First-principles data

According to PBE, the TiN (B₁) phase at N richness 0.4 has a mean work function of 2.89 eV, a spread of the work function of 0 meV and a mean surface stress of 3.98 N/m.

According to PBE, the AuCu (B₂) phase at Cu richness 0 has a mean work function of 5.05 eV, a spread of the work function of 76 meV and a mean surface stress of -0.224 N/m.